Simulation summary

## polar o-HfO2 co-doped on the cation sublattice with Sr (3.12%) and Mo (3.12%), zero stress, single Hf30SrMoO64 SQS, single domain, axis 1 ∥ long axis, axis 3 ∥ P (fluorite reference)
PBEsol results
remark: not checked against measurements
piezoelectric constant d33: -2.0 pm/V
piezoelectric constant d31: -5.0 pm/V
piezoelectric constant d32: -1.7 pm/V
piezoelectric constant d15: -3.3 pm/V
piezoelectric constant d24: 8.7 pm/V
piezoelectric constant d33,f of a clamped film (along c): -4.03 pm/V